{"formula": "Ag3TaTe4", "sg": "P-43m", "case": "temperature: 900, bands: hse06, carriers: electrons, doping: 19", "xc": "strained cells' levels (r2SCAN, without spin-orbit coupling)", "electron deformation potential [eV]": 2.2}
{"formula": "RhCoZnO₄", "sg": "P4₁22, No. 91", "xc": "DD-r2SCANH with spin-orbit coupling", "calculated electronic band gap [eV]": 2.8}